DFT-PBEsol predicts that an isolated Ta adatom at the B-type step (triangular microfacet) on Pt(111) (remark: the same calculation in r2SCAN+rVV10 missed its lab check on barriers; the adatom is metastable, as it's lower once it enters or rearranges the surface) has a terrace hopping barrier, upper terrace of 0.183 eV, an activation energy for adatom hopping along the foot of the step of 0.665 eV, a ΔE_ES for the hopping mechanism, E_TS(descent) − E_TS(terrace) of 1.108 eV, a step-edge exchange barrier for downward transport, referenced to the adatom at the upper edge of 0.085 eV and an E_ES (exchange), descent saddle relative to terrace saddle of 0.095 eV.
DFT-PBEsol gives an isolated Sn adatom at the A-type step (square microfacet) of Os(0001) (remark: the same calculation in r2SCAN+rVV10 missed its lab check on barriers) a terrace hopping barrier, upper terrace of 0.116 eV, an activation energy for adatom hopping along the foot of the step of 0.605 eV, an E_a for step descent by hopping (initial state at the upper step edge) of 0.082 eV and a ΔE_ES for the hopping mechanism, E_TS(descent) − E_TS(terrace) of 0.104 eV.
RPBE predicts that a single Mg adatom at a close-packed step of Ir(100) (remark: the same calculation in r2SCAN+rVV10 missed its lab check on barriers) has a terrace hopping barrier, upper terrace of 0.593 eV, an activation energy for adatom hopping along the foot of the step of 0.399 eV, an E_a for step descent by hopping (initial state at the upper step edge) of 0.900 eV and a ΔE_ES for the hopping mechanism, E_TS(descent) − E_TS(terrace) of 0.359 eV.